Simulation summary

LAK on r2SCAN geometries predicts that a Zn atom (bonded to 4 O; 3.64 Å from the defect) at interstitial H (charge -1; as H on metal; nearest metals Zn at 1.7 Å, Ga at 1.9 Å, Zn at 2.1 Å, Ga at 2.4 Å and Zn at 2.9 Å) in amorphous In-Ga-Zn oxide (In:Ga:Zn = 1:3:6) (remark: such values missed their lab check; a learned potential made the glass; usually not the lowest form at this charge) has a ⁶⁷Zn C_Q of 29.5 MHz.

DFT (r2SCAN) gives interstitial Be at the Ga core of the 30° Shockley partial in GaSb [F-43m] (Burgers vector 1/6⟨112⟩, line along ⟨110⟩, glide plane (111), core structure: glide set, with its core atoms paired along the line, one defect per 17.3 Å of line) a Be nearest-neighbour distance at the dislocation core (q = 0) of 2.47 Å, a Löwdin charge on Be at the dislocation core in charge state 0 of 1.30 e, a distance from the dislocation core center to the most stable site, q = 0 of 3.4 Å and an excess Voronoi volume of its most stable site in the clean dislocation core, for charge state 0 of 2.2 %.

rev-vdW-DF2 predicts that CH3CH(CH)NCHCNC(CH3)CH3 adsorbed on Co/Si-terminated CoSi2(110) has a shortest C–Si bond length between adsorbate and surface of 1.85 Å, a shortest C–Co bond length between adsorbate and surface of 2.04 Å, a shortest N–Si bond length between adsorbate and surface of 1.83 Å, a shortest N–Co bond length between adsorbate and surface of 1.96 Å, a longest intra-adsorbate C-C bond length of 1.53 Å and a maximum C-N bond length within the adsorbate of 1.51 Å.

ωB97M-V/C-PCM//B3LYP-D4 gives the aqueous cleavage of the Si-Si bond of SiH(SiH3)2-SiH3 (a cluster model of silicon) by F⁻ (6 further explicit waters, etchant at 1 mol/L, direct path with no adduct) (remark: this method missed its lab check) a Δ‡G at 25 °C (greatest increase from the reactants or any preceding local minimum) of 112.4 kJ mol⁻¹ and a log10 of the reaction rate per bond in 1/s from the Eyring equation at 25 °C with 1 M etchant of -6.9.

PBEsol on rescaled r2SCAN geometries gives a free-standing wire, 0.59 nm across and running along [001], of tungsten nitride W2N [I41/amd] (18 atoms per repeat, as W12N6) (remark: this method missed its lab check on elements' work functions) a work function Φ of 3.82 eV.

LAK on r2SCAN geometries predicts that a Ga atom (bonded to 5 O at 1.84 to 2.00 Å) in amorphous In-Ga-Zn oxide (In:Ga:Zn = 3:2:1) (defect-free, quenched sample 6) (remark: such values missed their lab check; a learned potential made the glass) has a nuclear quadrupole coupling constant C_Q of ⁷¹Ga of -15.7 MHz.

DFT (PBEsol) gives the polar Pca2₁ phase of ZrO2 with 3.12 cat.% Zn and compensating vacancies on 1.56% of O sites (clamped to the polar phase's (001) plane at +2% biaxial strain, in its own lowest orientation, one quasi-random Zr31ZnO63 cell) (remark: not checked against measurements) an energy above the polar Pca2_1 film of -12.6 meV per formula unit.

r2SCAN+rVV10 gives Mn at the coherent Cu(111)/bilayer h-BN interface (most stable interstitial site that displaces no host atom, one solute atom per 0.66 nm², matched at 1:1 surface cells, rotated by 0°, BN strained by 0.7% and 0.7%) (remark: not checked against measurements; an idealized interface, with no sites tried inside the BN) a segregation energy ΔE_seg from a bulk Cu substitutional site (negative if bound) of 1.43 eV.

PBEsol on HSE06 geometries gives the hydrogen-gallium pair (H_i–Ga_Ti) in rutile TiO2 (charge -1, spin 1/2, about C1 symmetry, nucleus: Ga with 6 O at 1.94 to 2.03 Å, part of the defect, 3.5 Å from the atom with the most spin) a ⁶⁹Ga quadrupole coupling constant of -9.03 MHz and a site spin magnetisation (Voronoi-cell integration) of 0.000 electrons.

LC-ωPBE-D3(BJ)/SMD//B3LYP-D4 gives Al–N bond cleavage in AlCl2(H2O)-NH2 (a cluster model of AlN) by OH⁻ in aqueous solution (3 further explicit waters, etchant at 1 mol/L, hydrolysis) (remark: this method missed its lab check; the metal has fewer neighbors than in many solids, so may react far more easily than its film; the metal may hold too few waters; ωB97M-V's barriers on metals are below measured ones) a Δ‡G at 25 °C (greatest increase from the reactants or any preceding local minimum) of 32.5 kJ mol⁻¹ and a log10 of the reaction rate per bond in 1/s from the Eyring equation at 25 °C with 1 M etchant of 7.1.

PBEsol on HSE06 geometries predicts that the boron-aluminum pair (B_Si–Al_Si) in 4H-SiC [P63mc] (4H polytype, charge -1, spin 1/2, on the hexagonal site of Si and the quasi-cubic site of Si, about Cs symmetry, nucleus: Si with 4 C at 1.86 to 1.89 Å, 1.86 Å from the atom with the most spin) has a site spin magnetisation (Voronoi-cell integration) of 0.010 electrons.

r2SCAN molecular dynamics predicts that one impact of a neutral 25 eV Cl atom on structurally rearranged amorphous Si3N4 surface bearing NH2 and NH groups (incident along the normal, on a line that passes 1.12 Å from N 4.2 Å below the top and 0.41 Å from Si 5.2 Å below the top, slab at 0 K, depths below the host's highest atom, negative above it) (remark: one trajectory, not a mean; a learned potential made the glass) has a kinetic energy (KE) of the substrate atoms at a simulation time of 524.3 fs of 3.37 eV.

hybrid DFT (HSE06) gives Se on O's site in HfZrO4 [Cmmm] (on the 4j site with 2 Hf + 1 Zr neighbours at a mean 2.10 Å, with the pure elements as reservoirs) (remark: an unsure finite-size correction; not checked against measurements) a formation energy at the VBM for charge state +6 of -5.89 eV.

r2SCAN+rVV10 gives zb-Zn0.67Mg0.33O with 8.33% of the cations replaced by Na and 4.17% of the O sites left vacant for charge compensation (stress-free, one quasi-random Zn28Mg16Na4O46 cell) an ECN of Zn of 3.8, a mean bond length at Zn sites of 1.958 Å, an ECN of Mg of 4.0, a mean bond length at Mg sites of 1.961 Å, an ECN of Na of 3.2 and a mean bond length at Na sites of 2.175 Å.

RPBE predicts that an ordered alloy with Mn on 1 of 8 In sites in InP [F-43m] (neutral In7MnP8 cell of symmetry F-43m, in tension along [111], other stresses relaxed) has a Cauchy stress at 15% tensile strain of 9.63 GPa, a Cauchy stress at 16.3% tensile strain of 9.69 GPa, a Cauchy stress at 17.5% tensile strain of 9.66 GPa, a Cauchy stress at 18.8% tensile strain of 9.28 GPa and a Cauchy stress at 20% tensile strain of 8.14 GPa.

HSE06-D3(BJ)//r2SCAN+rVV10 gives the reaction Al* + 3 F* + iPrOH(g) → Al vacancy + AlF2(OiPr)(g) + HF(g) at a top Al atom (originally bonded to 5 F) on surface site with coordination number 5 on α-AlF3(01-12) (1.92 nm² cell) (remark: r2SCAN+rVV10 missed its lab check on which materials etch) a net reaction energy per atom removed of 5.66 eV.

DD-PBE0 on HSE06 geometries gives the selenium-indium pair (Se_Si–In_Si) in c-Si (charge 0, spin 1/2, about C3v symmetry, nucleus: Si with 4 Si at 2.36 Å, 4.49 Å from the atom with the most spin, mean of 3 alike) (remark: probably depends on the cell's size) a site spin magnetisation (Voronoi-cell integration) of 0.001 electrons.

r2SCAN on HSE06 geometries predicts that the tungsten-strontium pair (W_Hf–Sr_Hf) in baddeleyite-type HfO2 (charge +1, spin 1/2, about C1 symmetry, nucleus: Hf with 7 O at 1.97 to 2.56 Å, 2.08 Å from the atom with the most spin) (remark: this charge is never the stable one) has a site spin magnetisation (Voronoi-cell integration) of -0.013 electrons.

DFT (PBEsol) predicts that polar orthorhombic (Pca21) ZrO2 with Ca on 3.12% of the cation sites, compensating vacancies on 1.56% of the O sites and uncompensated vacancies on 3.12% of the O sites (stress-free, one quasi-random Zr31CaO61 cell, lowest unconstrained path found for polarization reversal in 32 formula units) (remark: not checked against measurements; may be too high; a path that begins at a vacancy wasn't tried) has a ΔE_sw (switching barrier) of 28.0 meV per formula unit.

HSE06//r2SCAN+rVV10 gives (2×1)-reconstructed Ge(100) carrying one H on every dimer atom and 0.8 adsorbed HCl/nm² (1.28 nm² cell) (remark: a rebuilt layer, which a real surface needn't reach; r2SCAN+rVV10 missed its lab check on level shifts) a vacuum-referenced VBM of the slab's upper half of -5.42 eV and a conduction band minimum of the slab's upper half relative to vacuum of -3.51 eV.

r2SCAN+rVV10 gives the reaction SiCl3* → SiCl2* + Cl* (further dissociation; following Si2Cl6 → SiCl3* + SiCl3*; the grafted Si is bonded to one O of the surface; SiCl3 = trichlorosilyl) on uncovered monoclinic ZrO2(-111) (1.33 nm² cell) a length of the newly formed Cl-Zr bond in the product of 2.81 Å and a length of the newly formed Si-O bond in the product of 1.62 Å.

RPBE//rev-vdW-DF2 gives the reaction Al(N(CH3)2)3* + Ni(tmeda)Cl2* → Al(N(CH3)2)3Cl* + Ni(tmeda)Cl* on Al-terminated NiAl(100) (tmeda: tetramethylethylenediamine) (remark: a much lower path may exist) an activation barrier with respect to the separately adsorbed reactants of 2.12 eV.

ωB97X-D3(BJ) predicts that the gas-phase protolysis MnCp2 + HBr → MnCpBr + CpH (remark: a ground state's spin is unsure) has an entropy of reaction at 298 K and 1 bar of 15.4 J/(mol K) and a reaction zero-point energy change ΔE_ZPE of 13.6 kJ mol⁻¹.

DFT (r2SCAN) gives an extra Mo atom in amorphous MgAl2O4 (charge +4, mean over cells' lowest sites) (remark: this method missed its lab check; a learned potential made the glass) a minimum interatomic distance to Mo of 1.97 Å.